Simulation summary

We ran HSE06 hybrid DFT on K4(O2)6Br [Im-3] and found that its computed band gap is 1.46 eV. When melilite-type MnBa₂Si₂O₇ is calculated with HSE06 hybrid DFT, the computed band gap is 4.40 eV. When monoclinic AgLaSrSe₃ [P2₁/m, #11] is calculated with HSE06 hybrid DFT, the computed band gap is 1.95 eV. We ran HSE06 hybrid DFT on monoclinic GaTl₃Rb₂Br₆ [C2/m, #12] and found that its computed band gap is 3.24 eV. We ran HSE06 hybrid DFT on cubic Mn₄LaP₁₂ [Im-3, #204] and found that its computed band gap is 0.00 eV. We ran r²SCAN+rVV10 on monoclinic Cr₅CsTe₈ [C2/m, #12] and found that its computed band gap is 0.00 eV. We ran GW (G₀W₀@r²SCAN) on olivine-type ScLiSiO₄ and found that its computed band gap is 8.13 eV. When Rb(O2)4F6 [P-1] is calculated with HSE06 hybrid DFT, the computed band gap is 3.60 eV. When rhombohedral caesium manganese bromide [R-3m, #166] is calculated with HSE06 hybrid DFT, the computed band gap is 4.64 eV. We ran HSE06 hybrid DFT on monoclinic NdKSiS₄ [P2₁, #4] (remark: 4f levels left out) and found that its computed band gap is 3.60 eV. When tetragonal Na₂CsSbS₄ [I-42m, #121] is calculated with r²SCAN+rVV10, the computed band gap is 2.77 eV. We ran HSE06 hybrid DFT on rhombohedral NpSc₃Cs₃S₈ [R-3m, #166] and found that its computed band gap is 2.81 eV.